initially bare Rh(100), after adsorbing 7.0 Cl per nm², 1.15 nm² cell by r²SCAN+rVV10 (remark: its electronic state is in doubt; r2SCAN+rVV10's magnetism here may be an artefact) → nbb,broken per simulation cell 0
ruthenium (10-10) surface, bare before adsorption, with 26.2 × 10¹⁴ H atoms/cm² adsorbed, periodic surface cell, 0.92 nm² in area by r²SCAN+rVV10 (remark: r2SCAN+rVV10's magnetism here may be an artefact) → nbb,broken per simulation cell 0
hydroxylated α-Al2O3(1-102), with 4.1 terminal OH and 4.1 bridging OH per nm², after adsorbing 6.6 HCl per nm², periodic surface cell, 1.22 nm² in area by r²SCAN+rVV10 (remark: a rebuilt layer, which a real surface needn't reach; the starting surface has a lower form) → nbb,broken per simulation cell 5
GaN(0001), with NH2 on three in four of the top Ga atoms and NH3 on the rest, after adsorbing 3.8 HF per nm², 1.05 nm² cell by r²SCAN+rVV10 (remark: the polar slab has an unscreened field) → nbb,broken per simulation cell 0
initially bare rutile SnO2(110) surface at HF coverage of 1.6 nm⁻², periodic surface cell, 1.29 nm² in area by r²SCAN+rVV10 (remark: sensitive to the slab's thickness) → nbb,broken per simulation cell 0
initially clean VN(100) with 3.0 nm⁻² of N replaced, each by 3 Cl, periodic surface cell, 0.67 nm² in area by r²SCAN+rVV10 (remark: a rebuilt layer, which a real surface needn't reach; its electronic state is in doubt) → nbb,broken per simulation cell 3
Br-exchanged Ge(110):H (one H per top Ge atom) with 6.6 H per nm² converted to Br, periodic surface cell, 1.36 nm² in area by r²SCAN+rVV10 → nbb,broken per simulation cell 0
initially adsorbate-free monoclinic ZrO2(001) (restructured, HF uptake of 16.8 molecules nm⁻²), periodic surface cell, 1.07 nm² in area by r²SCAN+rVV10 (remark: a rebuilt layer, which a real surface needn't reach) → nbb,broken per simulation cell 14
4H-SiC(000-1) with one H on each top C atom, after adsorbing 12.2 O per nm², periodic surface cell, 0.98 nm² in area by r²SCAN+rVV10 (remark: a rebuilt layer, which a real surface needn't reach; on the hexagonally stacked one of this polytype's two terraces) → nbb,broken per simulation cell 70